Calculated properties

Compound & Symmetry & Case & Theory & Remark & Result \\
\hline
ordered Mg0.5Zn0.5Te & Pm & - & optPBE-vdW & - & hole conductivity effective mass (directional harmonic mean) 0.345 m0 \\
LiZnBN2 & I-4m2 & - & r2SCAN & - & hole conductivity effective mass (directional harmonic mean) 0.858 m0; Hill-averaged shear modulus GH 28.22 GPa; polycrystalline Young's modulus (Hill) 77.44 GPa; stiffness matrix element C11 137.3 GPa; stiffness matrix element C12 55.11 GPa \\
C14H8S2 & P2_1/c & - & optB88-vdW & - & hole conductivity effective mass (directional harmonic mean) 3.138 m0 \\
cubic perovskite potassium metaniobate & - & at 16 GPa & MVS & doubtful & hole conductivity effective mass (directional harmonic mean) 1.360 m0 \\
NaSr4Ta3O12 & Im-3m & - & r2SCAN & doubtful & hole conductivity effective mass (directional harmonic mean) 2.713 m0 \\
GST-124 & - & 2D slab, -2% uniaxial strain along a shortest lattice vector & LDA & - & hole conductivity effective mass (directional harmonic mean) 0.230 m0 \\
SnGeS2Se2 & Cm & +1% biaxial strain in the (100) plane & AK13 & doubtful & hole conductivity effective mass (directional harmonic mean) 0.842 m0 \\
Mg2CdZn2Se5 & I-4m2 & +3.6% uniaxial strain along [100], other dimensions held & r2SCAN & - & hole conductivity effective mass (directional harmonic mean) 0.410 m0; E_strain 8.480 meV atom⁻¹; uniaxial normal stress (compression negative) 3.027 GPa \\
TiAlTa2O8 & I-4 & on the lattice of YAlTa2O8 & r2SCAN & doubtful & hole conductivity effective mass (directional harmonic mean) 4.584 m0 \\
M-type LuTaO4 & C2/c & -0.5% biaxial strain in the (001) plane & r2SCAN & - & hole conductivity effective mass (directional harmonic mean) 1.817 m0; E_strain 0.693 meV atom⁻¹; ⟨σ∥⟩ (tension positive) -1.383 GPa \\
Ag2AlBSe4 & I-4 & - & r²SCAN+D3(BJ) & - & hole conductivity effective mass (directional harmonic mean) 0.774 m0 \\
ordered Mg0.2Cd0.8Se0.2Te0.8 & R3m & - & r2SCAN & - & hole conductivity effective mass (directional harmonic mean) 0.283 m0 \\
arsenic monoselenide & P2_1/c & +2% uniaxial strain along [010] & SCAN & - & hole conductivity effective mass (directional harmonic mean) 0.842 m0 \\
SrAg2GeS4 & Pmn2_1 & +1.5% biaxial strain in the (100) plane & r2SCAN & - & hole conductivity effective mass (directional harmonic mean) 0.930 m0; E_strain 0.952 meV atom⁻¹; ⟨σ∥⟩ (tension positive) 0.447 GPa \\
C18H14N2S4 & P2_1/c & -0.5% biaxial strain in the (100) plane & rVV10 & doubtful & hole conductivity effective mass (directional harmonic mean) 3.819 m0 \\
orthorhombic tridymite (silicon(IV) oxide) & C222_1 & +1% uniaxial strain along [100] & PBEsol & doubtful & hole conductivity effective mass (directional harmonic mean) 2.306 m0 \\
MgScAlHfO6 & R3 & on the lattice of MgAlGaHfO6 & PBEsol & doubtful & hole conductivity effective mass (directional harmonic mean) 1.183 m0 \\
HgBe2Zn2STe4 & P1 & - & HLE16 & - & hole conductivity effective mass (directional harmonic mean) 0.466 m0 \\
Sr2AsBr & R-3m & - & r2SCAN & - & hole conductivity effective mass (directional harmonic mean) 0.703 m0; Hill-averaged shear modulus GH 19.15 GPa; polycrystalline Young's modulus (Hill) 47.46 GPa; stiffness matrix element C11 63.64 GPa; stiffness matrix element C12 18.27 GPa \\
TlLi2BiCl6 & R-3 & at 2 GPa & GLLB-SC & - & hole conductivity effective mass (directional harmonic mean) 0.744 m0 \\
Cd5HgS3Te3 & Cm & +1.6% biaxial strain in the (001) plane, other dimensions held & r2SCAN & - & hole conductivity effective mass (directional harmonic mean) 0.243 m0; ⟨σ∥⟩ (tension positive) 1.597 GPa \\
C6H14F2N2O10Sn2 & P-1 & at 3 GPa & r²SCAN+rVV10 & - & hole conductivity effective mass (directional harmonic mean) 1.939 m0 \\
PbMn2Cl6 & P-31m & +2% uniaxial strain along [0001], other dimensions held & r2SCAN & doubtful & hole conductivity effective mass (directional harmonic mean) 1.557 m0 \\
C14H6Br2O2 & P-1 & at 4 GPa & LDA & doubtful & hole conductivity effective mass (directional harmonic mean) 3.179 m0 \\
BiTlF6 & Fm-3m & +2.4% uniaxial strain along [001], other dimensions held & HLE17 & doubtful & hole conductivity effective mass (directional harmonic mean) 0.936 m0 \\
InBiSe2 & R3m & +1.5% uniaxial strain along [1-100], other dimensions held & rSCAN & - & hole conductivity effective mass (directional harmonic mean) 0.264 m0 \\
ordered RbMg0.5Cd0.5F3 & Fm-3m & +2% biaxial strain in the (001) plane & HLE16 & doubtful & hole conductivity effective mass (directional harmonic mean) 4.880 m0 \\
Sc3O4Br & P4/mmm & - & PBEsol & doubtful & hole conductivity effective mass (directional harmonic mean) 0.929 m0 \\
C6H18B3Cl6N3Ge3 & R3c & - & TM & - & hole conductivity effective mass (directional harmonic mean) 6.202 m0 \\
K2InBiCl6 & R3 & - & PBEsol & - & hole conductivity effective mass (directional harmonic mean) 0.401 m0 \\
SrYF5 & P4/mmm & - & vdW-DF3-opt2 & doubtful & hole conductivity effective mass (directional harmonic mean) 3.365 m0 \\
Ca4N2HCl & R-3m & - & r2SCAN & doubtful & hole conductivity effective mass (directional harmonic mean) 2.937 m0 \\